Ba6Gd2Te3O18 (R-3m) / r²SCAN (remark: the magnetic order is undecided) / magnetic moment 0.0 μ_B/atom
CaAlB3O7 (Pc) / r²SCAN / magnetic moment 0.0 μ_B/atom